First-principles data

[r2SCAN] trigonal Ga2VTi3 (P-3m1, #164): quadrupole coupling size (Ga) = 7.48 MHz, highest NQR line (Ga) = 3.74 MHz
[r2SCAN] Ba2PdAu (P21/m): states at the Fermi level per eV per atom of its element (Ba 5d) = 0.76, states at the Fermi level per eV per atom of its element (Pd 4d) = 0.097, states at the Fermi level per eV per atom of its element (Au 5d) = 0.036
[r2SCAN+rVV10] monoclinic UY2Rb3Te6 (C2/m, #12): effective density of valence states at 300 K = 4.3e+20 per cm³, distance to the next valence band of its spin = 0.00 eV, distance to the valence top of the other spin = 1.28 eV
[r2SCAN+rVV10] triclinic Pb2AgCsCl6 (P1, #1): volume = 30.9 Å³ per atom
[r2SCAN] cubic EuFrF3 (Pm-3m, #221): electrons per atom (filled shells, Eu 5d) = 0.7, band centre from the Fermi level (filled shells, Eu 5d) = -8.22 eV, electrons per atom (filled shells, Eu 4f) = 6.9, band centre from the Fermi level (filled shells, Eu 4f) = -0.15 eV, electrons per atom (filled shells, F 2p) = 5.6, band centre from the Fermi level (filled shells, F 2p) = -7.49 eV
[r2SCAN] tetragonal Cu2GeSe4 (I-42m, #121): states at the Fermi level = 0.80 per eV per atom
[r2SCAN+rVV10] tetragonal CuFr2BrCl6 (I4/mmm, #139): mean Bader basin volume (Fr) = 42.7 Å³, mean Bader basin volume (Cu) = 10.4 Å³, mean Bader basin volume (Br) = 25.8 Å³, mean Bader basin volume (Cl) = 29.8 Å³
[r2SCAN] RhPt (R-3m): mean interband ε2 from 800 to 2500 nm = 79
[r2SCAN] BiScS3 (R3c): hole mass (in the ab plane) = 1.1 m_e, hole mass (along c) = 0.98 m_e
[r2SCAN+rVV10] monoclinic PtHgCl5 (C2/c, #15): absorption of a small sphere in water (400 to 700 nm) = 5.9 μm²/μm³, absorption of a small sphere in water (700 to 1350 nm) = 13 μm²/μm³
[r2SCAN] tetragonal AgPd5Sb (P4/mmm, #123): unscreened plasma energy of free electrons = 5.62 eV, least unscreened plasma energy over polarisations = 5.32 eV, plasmonic quality −ε1/ε2 at 633 nm = 0.36, sunlight absorbed by an opaque piece = 36 %, daylight through a 10 nm film = 27 %, width of hyperbolic range = 0.00 eV
[r2SCAN] orthorhombic AlInY2 (Amm2, #38): plasma frequency = 3.15 eV, rms Fermi velocity = 4.06 ×10⁵ m/s, resistivity times mean free path = 21.2 ×10⁻¹⁶ Ω m², lowest plasma frequency = 2.59 eV, highest plasma frequency = 3.56 eV, resistivity times mean free path along best axis = 16.3 ×10⁻¹⁶ Ω m²
[r2SCAN] hexagonal AuNb4C2Se (P-6m2, #187): interband ε2 (3 eV) = 16, interband ε2 (5 eV) = 11
[r2SCAN] Ba2CaOs3O12 (C2): formation energy = -1.89 eV per atom
[r2SCAN+U] trigonal PuSc2Ba3O9 (P-3m1, #164): other spins edge below the valence band top = 0.53 eV, other spins edge above the conduction band bottom = 0.70 eV
[r2SCAN] hexagonal FeCa3N3 (P63/m, #176): shear modulus = 49.2 GPa, Young's modulus = 124 GPa, Poisson ratio = 0.26, density = 3.28 g/cm³, hydrostatic bulk modulus = 84.1 GPa, universal anisotropy index = 0.10
[r2SCAN+rVV10] CsAgTcCl6 (P-31c): electron effective mass = 11.00 electron masses
[r2SCAN] tetragonal In2Pd2Ba (I4/mmm, #139): formation energy = -0.67 eV per atom
[r2SCAN+rVV10] monoclinic PmLa2Tl3S6 (C2/m, #12): formation energy = -1.72 eV per atom
[r2SCAN] Rb2AsO3F (Pnma): electrons per atom (filled shells, O 2p) = 5.0, band centre from the valence band top (filled shells, O 2p) = -1.40 eV, electrons per atom (filled shells, F 2p) = 5.6, band centre from the valence band top (filled shells, F 2p) = -4.20 eV
[r2SCAN shifted to the HSE06 gap] cubic AlAuHoLi (F-43m, #216): direct absorption at 589 nm = 60 per μm, efficiency of an ideal solar cell 0.5 μm thick by direct absorption = 5.6 %
[r2SCAN] La2Ag2Al3 (C2/m): field gradient Vzz (La) = 5.91 ×10²¹ V/m², field gradient's asymmetry (La) = 0.66, quadrupole coupling size (La) = 29.4 MHz, highest NQR line (La) = 6.02 MHz, field gradient Vzz (Ag) = -3.45 ×10²¹ V/m², field gradient's asymmetry (Ag) = 0.14
[r2SCAN] orthorhombic Ga6Ni6Hf (Immm, #71): mean Bader charge (Hf) = 1.64 e, mean Bader charge (Ni) = -0.38 e, mean Bader charge (Ga) = 0.10 e
[r2SCAN] hexagonal ZnMn4GeN2 (P-6m2, #187): resistivity times mean free path along worst axis = 44.8 ×10⁻¹⁶ Ω m²